First-principles data

When Si3C2S2 (P-4m2) is calculated with r2SCAN+rVV10, the shear modulus μ is 48 GPa and the Young's modulus is 115 GPa.

When a (2 2 1) slab of intermetallic AcPb₃ (Pm-3m, no. 221) is calculated with r2SCAN, the vacuum work function is 3.37 eV.

We ran r2SCAN on ScNb₂N₃ (scandium niobium nitride) (R-3m, no. 166) and found that its calculated band gap is 0.00 eV.

When Sr₃BiF₄ (strontium bismuth fluoride) (P4/mmm, no. 123) is calculated with r2SCAN, for the best-conducting or the mean polarisation, the energy ħω_pl of the lowest plasma resonance (highest-conductivity or mean polarisation) is 2.37 eV.

When intermetallic Ni₂GaAl₂ (P-3m1, no. 164) is calculated with PBEsol, the 300 K nanowire resistivity for a square cross section 8 nm on a side is 16.5 μΩ cm.

When Ge1 S1 Se1 (Pmm2, no. 25) is calculated with r2SCAN+rVV10, the crystallographic density Dx is 4.19 g/cc, the decomposition energy ΔEd (compound minus competing phases) is 50 meV/atom and the cohesion energy is 3.58 eV per atom. Experiment gives Ge1 S1 Se1 (α) a density of 4 g/cm³.

We ran r2SCAN on Cd1 P1 Sb1 (P4₁22, no. 91) and found that its formation energy per atom is -0.11 eV per atom.

When intermetallic Cr₂Rh₄Ga₇ (R-3m, no. 166) is calculated with r2SCAN, the crystallographic density Dx is 8.86 g/cc, the decomposition energy ΔEd (compound minus competing phases) is 16 meV/atom, the cohesion energy is 4.25 eV per atom and the total density of states (TDOS) at EF is 0.29 per eV per atom.

We ran r2SCAN+D4 on CdI2-type IrTe₂ and found that its largest principal plasma frequency is 5.43 eV, its resistivity–mean free path product is 13.5 10⁻¹⁶ Ω m², its best-axis resistivity scaling figure of merit ρ0 × λ is 11.4 10⁻¹⁶ Ω m² and its ρλ along the worst axis is 21.1 10⁻¹⁶ Ω m².

We ran r2SCAN+rVV10 on hexagonal BaZrSe₃ and found that its magnetic moment per atom is 0.00 μ_B/atom.

We ran r2SCAN+U on Ge1 Ni1 O7 Si2 (P1, no. 1) and found that its formation energy per atom is -2.40 eV per atom.

When a (1 1 4) slab of intermetallic NiCu₃Be₄ (I4/mmm, no. 139) (spin polarisation off) is calculated with r2SCAN, the specific surface energy is 2.03 J m-2.

We ran r2SCAN on YSeS (P21/c) and found that its formation energy per atom is -1.87 eV per atom.

We ran r2SCAN+rVV10 on Mg4 S1 Se3 (P6₃/mmc, no. 194) and found that its calculated band gap is 2.88 eV.

We ran r2SCAN on Ba1 Ca1 O4 (P-1, no. 2) (remark: without LO-TO splitting) and found that its highest optical phonon frequency at Γ is 930 cm-1.

When Ac2 O2 Te5 (Cmcm, no. 63) is calculated with r2SCAN, from the optical spectrum, the free-carrier plasma frequency ωp is 6.88 eV.